First-principles data

We ran PET-MAD-S 1.6 (machine-learned potential) on CaCu₂SeS (C2/m, #12) and found that its energy of formation is -1.05 eV per atom.

When Sc₂InAl₃N₆ (Pm, #6) is calculated with HSE, the energy of formation is -1.20 eV per atom.

When Al₈PAs₃Sb₄ (R3m, #160) is calculated with PET-MAD-S 1.6 (machine-learned potential), the energy of formation is -0.40 eV per atom.

When CaYPt4Zn2 (P-6m2) is calculated with r2SCAN+SOC, the energy of formation is -0.85 eV per atom.

We ran DFT-LDA on CaSn₃Te₄ (Pm3̄m, #221) and found that its energy of formation is -0.62 eV per atom.

We ran PET-MAD-S 1.6 (machine-learned potential) on BaSr₂Zn (I4/mmm, #139) and found that its energy of formation is -0.08 eV per atom.

When YZr2Rh3 (P4/mmm) is calculated with r²SCAN, the energy of formation is -0.85 eV per atom.

When Pb2SeTe (Pmmn) is calculated with GGA-PBEsol, the energy of formation is -0.41 eV per atom.

When LuAsO₄ (P4/nbm, #125) is calculated with r²SCAN, the energy of formation is -2.57 eV per atom.

When TiMo₂Pt (Ama2, #40) is calculated with optB88-vdW (remark: doubtful: it includes the strain energy of another functional's geometry), the energy of formation is -0.37 eV per atom.

When In₃B₂P₄Sb (R3m, #160) is calculated with HSE, the energy of formation is 0.10 eV per atom.

We ran optB86b-vdW on FeNiPt₈ (P2/m, #10) (remark: doubtful: it includes the strain energy of another functional's geometry) and found that its energy of formation is -0.06 eV per atom.

We ran GGA-PBEsol on K₂HfI₆ (R3̄, #148) (remark: doubtful: it includes the strain energy of another functional's geometry) and found that its energy of formation is -1.39 eV per atom.

When Mg₃PdAl₃Ge₂ (P6̄2m, #189) is calculated with SCAN+rVV10 (remark: doubtful: it includes the strain energy of another functional's geometry), the energy of formation is -0.44 eV per atom.

When V₃Ag (Cmmm, #65) is calculated with vdW-DF3-opt1, the energy of formation is 0.14 eV per atom.

When LiCdAs (P63mc) is calculated with GGA-PBEsol, the energy of formation is -0.42 eV per atom.